Calculated properties

1. the reaction CH3NHCH* → CH3NHC* + H* on Co/Si-terminated CoSi2(110): harmonic transition-state theory on RPBE//rev-vdW-DF2 log10 of the forward rate constant in s⁻¹ (200 °C) 6.0, log10 of the forward rate constant in s⁻¹ (300 °C) 7.4, log10 of the forward rate constant in s⁻¹ (400 °C) 8.4, log10 of the backward rate constant in s⁻¹ (300 °C, per site at unit coverages) 8.9
2. bare Si0.5Ge0.5(100), with buckled dimers (p(2×2)), surface Si atom (bonded to Si and 2 Ge, and to N of the adsorbate; 0.6 Å below the adsorbate-free surface's top heavy atom) beside intact adsorbed Hf(NMe2)4, coverage 0.82 per nm²: PBEsol ΔSCF on r2SCAN+rVV10 geometries (remark: its lab check passed, but had no case like this; one random arrangement of the alloy; a bond of the surface opens) core-level Si 2p3/2 binding energy (from the vacuum level of the adsorbate-free surface, calibrated to one measured line) 104.61 eV, core-level Si 2p3/2 binding-energy shift (relative to the substrate's own line) 0.32 eV
3. InGaZnO4 (space group R3m) with 4% W substitution on the Zn sublattice (4.9×10²⁰ cm⁻³), crystal with Ga and Zn in separate layers, periodic array of neutral dopants, at the undoped r2SCAN lattice, a competing form, site symmetry m: DFT-r2SCAN (remark: not checked against measurements) energy relative to the preferred form with site symmetry 3m 0.76 eV, mean nearest-neighbor distance of W 1.980 Å, shortest nearest-neighbor distance of W 1.817 Å, longest nearest-neighbor distance of W 2.182 Å, displacement of W from the lattice site 0.19 Å
4. CO on clean monoclinic ZrO2(001), associative (non-dissociative) adsorption at 0.93 nm⁻²: rev-vdW-DF2//r2SCAN+rVV10 (remark: the surface is metastable, as it has a lower form; a bond of the surface opens) adsorption energy (negative if bound) -1.12 eV
5. HfZrO4 (space group Pc, #7), Ti_Hf-N_O complex, polar orthorhombic phase, Hf and Zr in alternate (001) planes, charge 0, spin 1/2, on the O site with 2 Hf and 1 Zr at a mean 2.11 Å, about C1 symmetry, nucleus: O with 2 Zr at 2.03 to 2.15 Å and 1 Hf at 2.14 Å, 2.88 Å from the atom with the most spin: r2SCAN on HSE06 geometries (remark: this charge is never the stable one; in a test radical the isotropic part was over 25% off the all-electron value) isotropic ¹⁷O hyperfine coupling a -7.58 MHz, axial ¹⁷O hyperfine coupling b (A∥ = a + 2b) -3.29 MHz
6. (111) face of bare aluminum, ordered monolayer of the thiol C6H5F9S (R-SH → RS* + ½ H2, R = 1H,1H,2H,2H-perfluorohexyl), surface density 3.63 molecules per nm², 1 in each cell: optB88-vdW on rev-vdW-DF2 geometries (remark: not checked against measurements; noisy by about 0.05 eV) work function of the uncoated surface 4.22 eV
7. a-InGaZnO (In:Ga:Zn = 2:1:3), 11 O atoms (those within 4 Å of the defect) at an O vacancy (charge +2; the missing O was bonded to 1 Ga and 2 Zn; nearest metals Zn at 2.0 Å, Ga at 2.4 Å, Zn at 2.7 Å, Zn at 2.8 Å and Ga at 3.3 Å): DFT-r2SCAN (remark: not checked against measurements; a learned potential made the glass; includes a lasting rearrangement of the glass; without the cell's charged background, about 0.2 eV higher per unit of positive charge) mean initial-state O 1s binding-energy shift (relative to the same atoms without the defect) 0.23 eV
8. interstitial H close to the interface of HfO2 on the In-terminated (001) surface of InAs, 6.2 Å into the InAs from interface 1, the upper cation-terminated (001) face of InAs against HfO2, bonded to 1 As at charge +1, bonded to 1 In at charge -1, Fermi level at the VBM of InAs, against H2 molecules: DFT-HSE06 (remark: one site in one model; its depth differs with its charge; not checked against measurements) formation energy (charge -1) 2.21 eV
9. reaction Rh(EtCp)(cod)* → Rh(cod)* + (EtCp)* on Rh(211) precovered with 7.9 NH per nm², 1.78 nm² cell, cod: 1,5-cyclooctadiene: rev-vdW-DF2 (remark: this method missed its lab check on clean surfaces' barriers; only an estimate, as no saddle converged) activation barrier from the adsorbed reactant 1.09 eV
10. HfN (space group Fm-3m, #225), vacancy-mediated rhodium diffusion, N-substitutional, in a pair with V_N, rich limits at Δμi = 0 or zero vacancy formation energy, whichever is reached first, without other compounds: DFT-r2SCAN (remark: this method missed its lab check; diffusion in real samples may be far faster) activation energy of diffusion with equilibrium vacancies (Hf-rich) 3.25 eV, activation energy of diffusion with equilibrium vacancies (N-rich) 4.13 eV
11. a-InGaZnO (In:Ga:Zn = 1:3:2), O atom (neighbours Ga at 1.91 Å (which has 4 O), Zn at 1.96 Å (4 O), Zn at 2.11 Å (4 O), In at 2.20 Å (5 O); 2.18 Å from the defect) at an O vacancy (charge +2; the missing O was bonded to 3 Ga and 1 Zn; nearest metals Ga at 2.1 Å, Ga at 2.3 Å, Ga at 2.3 Å, Zn at 2.4 Å and Ga at 3.0 Å), broadening width 1 eV, energies corrected to reproduce the experimental peak in ZnO: r2SCAN with a full core hole (remark: such values missed their lab check; a learned potential made the glass) onset of the O K-edge absorption (where the cross-section reaches 0.25 Mb) 532.14 eV, centroid of the O K-edge absorption (over 528 to 548 eV) 538.63 eV, peak energy of the O K-edge absorption (1st of 3 peaks) 534.4 eV, peak energy of the O K-edge absorption (2nd of 3 peaks) 537.0 eV, peak energy of the O K-edge absorption (3rd of 3 peaks) 543.9 eV
12. GeSe with an amorphous structure, reaction Ge-Ge + H2 → Ge-H + H-Ge of one molecule with one Ge-Ge bond, site-averaged over 3 representative bonds: PBE0-D3(BJ) on r2SCAN+rVV10 geometries (remark: the same calculation in r2SCAN+rVV10 missed its lab check on reaction energies; a learned potential made the glass; many such bonds gave no path; at some sites it includes a lasting rearrangement of the glass) reaction energy (from the free gas and the empty glass, negative if favourable) 0.57 eV
13. the gas-phase protolysis Rh(acac)(cod) + HN(CH3)2 → Rh(N(CH3)2)(cod) + Hacac, Hacac: acetylacetone (enol), acac: acetylacetonate, cod: 1,5-cyclooctadiene: collision-limit rate theory on PBE0-D3(BJ)//ωB97X-D3(BJ) (remark: the same calculation in ωB97M-V missed its lab check on rates; no saddle was found, and the real rate may be far lower) log10 of an upper bound on the rate constant in cm³ molecule⁻¹ s⁻¹ (100 °C, high-pressure limit) -28.7, log10 of an upper bound on the rate constant in cm³ molecule⁻¹ s⁻¹ (200 °C, high-pressure limit) -24.3, log10 of an upper bound on the rate constant in cm³ molecule⁻¹ s⁻¹ (300 °C, high-pressure limit) -21.5, log10 of an upper bound on the rate constant in cm³ molecule⁻¹ s⁻¹ (400 °C, high-pressure limit) -19.5
14. transition state for gas-phase ligand exchange between WHBr4 and BH3 to give WH2Br3 and BH2Br, doublet surface, 2-step mechanism, step 2: ωB97X-V net spin population on the first reactant's atoms 0.99
15. Si2CN4 (space group Aea2, #41), Ar_i center, at the chemical-potential limit giving the lowest formation energy, Δμ(Ar) = 0 eV (elemental reference): r2SCAN with HSE06 band edges (remark: a lower state may be missing; not checked against measurements) formation energy with Fermi level at valence band top (charge 0) 1.07 eV, formation energy with Fermi level at valence band top (charge -1) 6.44 eV, formation energy with Fermi level at valence band top (charge -2) 10.44 eV, formation energy with Fermi level at valence band top (charge -3) 16.57 eV, formation energy with Fermi level in mid gap 1.07 eV
16. Si-N cleavage by F⁻(aq) + NH4⁺(aq) in Si(OH)3-NHSi(OH)3 (SiN cluster model), extra explicit H2O: 3, etchant: 1 mol/L, preassociated, mechanism: associative: r2SCAN-D4/SMD//B3LYP-D4 (remark: this method missed its lab check) Gibbs energy of the reactant complex relative to the separated reactants (25 °C) -8.6 kJ/mol, Gibbs energy of the first transition state relative to the separated reactants (Si-F forms, 25 °C) 28.3 kJ/mol, Gibbs energy of the first intermediate relative to the separated reactants (adduct, 25 °C) 15.5 kJ/mol, Gibbs energy of the second transition state relative to the separated reactants (H transfer, 25 °C) 22.9 kJ/mol, Gibbs energy of the second intermediate relative to the separated reactants (adduct, 25 °C) -7.8 kJ/mol, Gibbs energy of the third transition state relative to the separated reactants (Si-N breaks, 25 °C) 8.8 kJ/mol
17. Ni2Al3 (space group P-3m1, #164), vacancy-mediated tin diffusion, substitutional on the Al site, paired with V_Al: DFT-r2SCAN (remark: not checked against measurements; an upper bound; activation energies built on it missed their lab check) migration barrier (within the (001) plane) 1.22 eV, upper bound on the migration barrier (in all three dimensions) 1.71 eV, top of the highest hop in which the guest moves (above the lowest guest-vacancy pair) 0.84 eV
18. α-cristobalite SiO2(101) at a hydroxyl coverage of 4.9 nm⁻² (one OH per silanol Si), reaction O-SiHMe(OEt)* + H2O → O-SiHMe(OH)* + EtOH (co-reactant's ligand exchange; following O-H* + SiHMe(OEt)2 → O-SiHMe(OEt)* + EtOH; the grafted Si is bonded to one O of the surface), 1.63 nm² surface cell: rev-vdW-DF2//r2SCAN+rVV10 (remark: r2SCAN+rVV10 missed its lab check on barriers; a higher saddle may lie on the way) activation barrier (from the adsorbed state) 1.15 eV, transition-state energy (relative to the separated reactants) 0.42 eV, reverse barrier (from the adsorbed products) 1.17 eV
19. Ru (space group P63/mmc, #194), freestanding 1.17-nm-thick (10-10)-oriented thin film, [0001] transport at 300 K, ordered fluorine adlayer of 8.7 atoms per nm² on top of a slab of 10 atomic layers, each face cut at a plane of ruthenium 0.78 Å above the next plane: RPBE on rescaled r2SCAN geometries (remark: not checked against measurements; functionals differ widely on its moments) ballistic conductance per width 14.0 G₀/nm, ballistic conductance per cross-sectional area 0.918 ×10¹⁵ S/m², ratio to the bulk's ballistic conductance per area 0.556, ratio to the bulk's conductivity (at the same constant relaxation time) 0.297, share of the ballistic conductance in the majority spin channel 52 %, ratio to the clean film's ballistic conductance (along the same crystal direction) 0.840
20. the gas-phase protolysis SiHCl2I + HI → SiCl2I2 + H2: PW6B95-D3(BJ)//ωB97X-D3(BJ) (remark: the same calculation in ωB97M-V missed its lab check on activation energies) activation enthalpy at 298 K (from separated reactants, singlet path) 167.1 kJ/mol
21. hafnon (HfSiO4), V_Si-Ti_Hf complex, charge -1, spin 1/2, about C2v symmetry, nucleus: Hf with 8 O at 2.12 to 2.18 Å, 2.14 Å from the atom with the most spin: DD-PBE0 on HSE06 geometries net spin on the atom (in its Voronoi cell) -0.014 electrons
22. transition state for gas-phase ligand exchange between MoO2F2 and BCl3 to give MoO2ClF and BCl2F, on the singlet potential energy surface: ωB97X-D3(BJ) B-F distance (forming bond) 1.92 Å, B-F Mayer bond order (forming bond) 0.31
23. IrO2 (space group P42/mnm, #136), Ge_O center: PBEsol on r2SCAN geometries (remark: not checked against measurements) solution energy (against bulk Ge and O2) 5.33 eV
24. ClF3/Si(110):H, with each top-layer Si bonded to a single H, associative (non-dissociative) adsorption at 0.80 nm⁻²: ωB97M-V//r2SCAN+rVV10 (remark: not checked against measurements; at best metastable, as a reacted form is lower in r2SCAN+rVV10) adsorption energy (negative if bound) -0.07 eV